At the ΔSCF with r2SCAN level, C-doped h-BN under an applied strain of (−0.5, +2)% with dopants on B sites (0,0), (0,1), (1,0), (1,1) and N sites (0,-1), (0,0), (1,-1), (1,0) shows a triplet excitation energy of 1.51 eV.